Computed values

Formula	Symmetry	Case	Theory	Remark	Result
Be2SiO4	I-42d, tetragonal	temperature: 300	Boltzmann equation in r2SCAN	-	mean lattice thermal conductivity at 300 K by the Boltzmann equation in r2SCAN 85.16 W/(m K); lattice thermal conductivity in r2SCAN at 300 K in the worst direction 84.3 W/(m K); ratio of the best direction's lattice thermal conductivity to the worst's at 300 K by the Boltzmann equation in r2SCAN 1.02; mean width of the phonons, as a share of their frequency, at 300 K by the Boltzmann equation in r2SCAN 0.31 %; share of the lattice thermal conductivity that is tunnelling between modes at 300 K by the Boltzmann equation in r2SCAN 0.73 %
ScV(BO3)2	R-3	temperature: 300	Boltzmann equation in r2SCAN	without scattering by spins	mean lattice thermal conductivity at 300 K by the Boltzmann equation in r2SCAN 19.66 W/(m K); lattice thermal conductivity in its worst direction at 300 K by the Boltzmann equation in r2SCAN 18.11 W/(m K); ratio of the best direction's lattice thermal conductivity to the worst's at 300 K by the Boltzmann equation in r2SCAN 1.13
Cd4SeS3	I-42m	temperature: 300, grain: 50	Boltzmann equation in r2SCAN	-	mean lattice thermal conductivity at 300 K by the Boltzmann equation in r2SCAN 8.63 W/(m K); lattice thermal conductivity in its worst direction at 300 K by the Boltzmann equation in r2SCAN 8.58 W/(m K); ratio of the best direction's lattice thermal conductivity to the worst's at 300 K by the Boltzmann equation in r2SCAN 1.01; mean width of the phonons, as a share of their frequency, at 300 K by the Boltzmann equation in r2SCAN 1.62 %; share of the lattice thermal conductivity that is tunnelling between modes at 300 K by the Boltzmann equation in r2SCAN 1.33 %; mean lattice thermal conductivity in r2SCAN at 300 K in grains of 50 nm 2.6 W/(m K)
Lu4C3	I-43d	temperature: 300	Boltzmann equation in r2SCAN	-	mean lattice thermal conductivity at 300 K by the Boltzmann equation in r2SCAN 5.25 W/(m K); lattice thermal conductivity in its worst direction at 300 K by the Boltzmann equation in r2SCAN 5.25 W/(m K); ratio of the best direction's lattice thermal conductivity to the worst's at 300 K by the Boltzmann equation in r2SCAN 1.00; mean width of the phonons, as a share of their frequency, at 300 K by the Boltzmann equation in r2SCAN 1.40 %; share of the lattice thermal conductivity that is tunnelling between modes at 300 K by the Boltzmann equation in r2SCAN 8.99 %